{"compound": "Ni2STe", "space_group": "P-4m2, tetragonal", "method": "r²SCAN", "density [g/cm³]": 6.206, "mean distance to the nearest neighbour [Å]": 2.231, "lattice constant a [Å]": 3.917, "lattice constant c [Å]": 4.831, "mean distance from the Ni site to its 2 nearest neighbours [Å]": 2.143}
{"compound": "ClFSn", "space_group": "P4/nmm, tetragonal", "method": "GGA-PBEsol", "density [g/cm³]": 5.038, "mean distance to the nearest neighbour [Å]": 2.649, "lattice constant a [Å]": 3.971, "lattice constant c [Å]": 7.238, "mean distance from the Sn site to its 4 nearest neighbours [Å]": 2.475}